(0001)-oriented Ru with a (2×2) superstructure of hcp-bound O (one O per four surface Ru atoms), reaction H2 → H* + H* (with one H going to the surface's O), A = 1.01 nm² per cell
functional: RPBE//r2SCAN+rVV10
remark: not checked against measurements
adsorbed-product state energy with respect to the isolated reactants (with annealing of the surface): -0.08 eV

the reaction CH3N(CH)CH2* + O* → CH3N(C)CH2* + OH* on Mo(110)
functional: r2SCAN+rVV10//rev-vdW-DF2
remark: not checked against measurements
reaction energy with each species adsorbed separately: 0.76 eV

reaction Ti(CH3CH(CH3)O)(NH2)* → Ti(CH3CH(CH3)O)* + NH2* on N/Ti-terminated TiN(100)
functional: rev-vdW-DF2
remark: this method puts whole depositions too far uphill
reaction energy with each species adsorbed separately: 2.01 eV

SiBr2N(CH3)2* → SiBrN(CH3)2* + Br* on the Si-terminated NbSi2(10-12) surface
functional: optB88-vdW//rev-vdW-DF2
remark: not checked against measurements
reaction energy with each species adsorbed separately: -0.42 eV

HCOOH* + Cl* → HCOO* + HCl* on Rh(111) predosed to 6.0 Cl per nm², in-plane cell area 1.01 nm²
functional: r2SCAN+rVV10//rev-vdW-DF2
remark: not checked against measurements; the slab's lower magnetic state isn't used
reaction energy with each species adsorbed separately: 0.42 eV

borophosphosilicate glass (Si28B6P4O75, B:P:Si = 3:2:14), reaction Si-O + HF → Si-F + H-O of one molecule with one Si-O bond, for one representative 1.61 Å Si–O bond, attacked Si coordinated by 4 O, leaving O by 2 Si, Si–O–Si angle 150°
functional: PBE0-D3(BJ) on r2SCAN+rVV10 geometries
remark: the same calculation in r2SCAN+rVV10 missed its lab check on reaction energies; the glass is a bond-switching model
reaction energy relative to the gas-phase molecule and the pristine glass (negative = exothermic): 0.18 eV

amorphous Si3N4 with 4.3 NH2 and 4.3 NH per nm², carrying the product of Ru(chd)(CO)3 → Ru(chd)(CO)2* + CO, reaction Ru(chd)(CO)2* + H2 → Ru(chd)(CO)(H2)* + CO (with the co-reactant's H-H bond parted), 1.16 nm² cell
functional: rev-vdW-DF2//r2SCAN+rVV10
remark: not checked against measurements; its edge-sharing tetrahedra may be unusually reactive; one patch of a glass that a learned potential made; the slab has a lower form
reaction energy before product desorption, relative to the separated reactants: 1.18 eV
energy of the separated products relative to the separated reactants: 1.45 eV
energy required to desorb the gaseous product: 0.27 eV

surface reaction H2* + F* → HF* + H* on the Al/Rh-terminated RhAl(110) surface
functional: optB88-vdW//rev-vdW-DF2
remark: not checked against measurements
reaction energy with each species adsorbed separately: 0.69 eV

Ir(CH2CHCH2)(CO) dissociation into Ir(CH2CHCH2) and CO on the Si-terminated (011) surface of IrSi (lattice axes b < a < c)
functional: rev-vdW-DF2
remark: this method puts whole depositions too far uphill
reaction energy with each species adsorbed separately: 0.21 eV

the reaction NiCp2* → Ni(cyclo[CCHCHCHCH])(Cp)* + H* on Ni/Si-terminated NiSi(111)
functional: rev-vdW-DF2
remark: this method puts whole depositions too far uphill
reaction energy with each species adsorbed separately: -1.80 eV

the reaction CH4* → CH3* + H* on Si-terminated C54-TiSi2(111)
functional: RPBE//rev-vdW-DF2
remark: not checked against measurements
reaction energy with each species adsorbed separately: 0.47 eV

conversion of adsorbed MoOCl4 and adsorbed SiCl3 into adsorbed MoOCl3 and adsorbed SiCl4 on Si-terminated tetragonal MoSi2(112)
functional: rev-vdW-DF2
remark: this method puts whole depositions too far uphill; the surface itself rearranges
reaction energy with each species adsorbed separately: 0.09 eV

the reaction N2* → 2 N* on Ni-terminated δ-Ni2Si(100) (axes b < a < c)
functional: r2SCAN+rVV10//rev-vdW-DF2
remark: not checked against measurements
reaction energy with each species adsorbed separately: 0.86 eV

(2×1)-reconstructed Si(100) carrying one H on every dimer atom, etch step (*Ge)(*Si)(*SiH)SiH + H(g) → (*Si)(*SiH)SiH2 + *Ge• (H• breaking the Si-Ge back bond, from the Si side; Ge in place of one of the site's Si neighbours), surface area of 1.18 nm² per cell
functional: HSE06-D3(BJ)//r2SCAN+rVV10 with a ωB97M-V cluster correction
remark: not checked against measurements
reaction energy from the separated reactants to the product: -1.14 eV

N–O bond scission in NO* to give N* and O* on Al-terminated γ-TiAl(110)
functional: optB88-vdW//rev-vdW-DF2
remark: not checked against measurements
reaction energy with each species adsorbed separately: -3.78 eV

cleavage of oxygen from surface-bound CF2C(O)CHC(CF3)O, with CF3CCHC(CF2)O and O both staying adsorbed, on θ-CuAl2(001) terminated by aluminum
functional: rev-vdW-DF2
remark: not checked against measurements
reaction energy with each species adsorbed separately: -1.47 eV

Ge-terminated Si(001)-(2×1), clean apart from the reaction site, with Ge as the top atomic layer, reaction SiH2* → Si* + H2(g) (elimination from an adsorbed fragment; the group's H leaves with one of its own H atoms) bridging neighbouring atoms of two dimers in one row (Ge and Ge), A = 2.36 nm² per surface cell
functional: r2SCAN+rVV10
remark: not checked against measurements; the reference surface relaxed to a lower form
overall reaction energy, products separated: 1.09 eV
reaction energy to the adsorbed products, before desorption: 1.08 eV
energy of desorption of the gaseous product: 0.01 eV

amorphous hydrogenated silicon nitride (SiN:H) with 20 atomic percent hydrogen (simulation cell Si44N62H26), reaction Si-H + H2S → Si-SH + H2 of one molecule with one Si-H bond, at one Si–H bond of length 1.47 Å chosen for a low saddle-point energy, with nearest neighbours 1 H and 3 N for the attacked atom and 1 Si for the leaving atom
functional: r2SCAN on r2SCAN+rVV10 geometries
remark: the same calculation in r2SCAN+rVV10 missed its lab check on reaction energies; the glass is a bond-switching model
final-state energy relative to the free reactant molecule and pristine glass (by-product in the gas phase, negative if exoergic): 0.35 eV

Cu(100), with half a layer of Cl in fourfold hollows (c(2×2)), reaction Cl* + H2 → H* + HCl, 1.01 nm² cell
functional: rev-vdW-DF2//r2SCAN+rVV10
remark: not checked against measurements
reaction energy before product desorption, relative to the separated reactants: 0.78 eV
energy of the separated products relative to the separated reactants: 0.94 eV
energy required to desorb the gaseous product: 0.15 eV

SiClF3* → SiClF2* + F* on the Si-terminated NiSi2(111) surface
functional: rev-vdW-DF2
remark: not checked against measurements
reaction energy with each species adsorbed separately: -0.64 eV

decomposition of surface-bound Co(NO) to Co* and NO* on Al/Co-terminated CoAl (110)
functional: optB88-vdW//rev-vdW-DF2
remark: this method puts whole depositions too far uphill; the program warned about an electronic state
reaction energy with each species adsorbed separately: -0.05 eV

reaction Ti(CH3)2Cp2* → Ti(CH3)Cp2* + CH3* on Al-terminated Al3Ti(110)
functional: RPBE//rev-vdW-DF2
remark: this method puts whole depositions too far uphill
reaction energy with each species adsorbed separately: 0.06 eV

*IrCl3 + *Si → *IrCl2 + *SiCl on Ir(111)
functional: r2SCAN+rVV10//rev-vdW-DF2
remark: this method puts whole depositions too far uphill; a bond is so stretched that an adsorbate may be little more than its pieces
reaction energy with each species adsorbed separately: -0.86 eV

amorphous SiO2 with 4.1×10¹⁴ OH/cm², reaction [C2H3O2]* + Hf(MeCp)2Me2 → Me* + [C2H3O2]Hf(MeCp)2Me (Hf(MeCp)2Me2 = dimethylbis(methylcyclopentadienyl)hafnium) at a full inhibitor layer of acetic acid (bound by AcOH + OH* → C2H3O2* + H2O; 3.4 per nm²), A = 1.45 nm² per cell
functional: HSE06-D3(BJ)//r2SCAN+rVV10
remark: not checked against measurements; one patch of a glass that a learned potential made; the slab has a lower form
reaction energy before product desorption, relative to the separated reactants: -1.45 eV